Benchmark for CsCaFe4As4 (P4/mmm)

Band gap: experiment: 0 eV (1144, a metal, no gap) | calculated: DFT (r2SCAN) 0.00 eV